{"formula": "CrB2F8", "sg": "#15", "xc": "r2SCAN+U", "mean Bader charge (Cr) [e]": 1.66, "mean Bader charge (B) [e]": 2.52, "mean Bader charge (F) [e]": -0.84}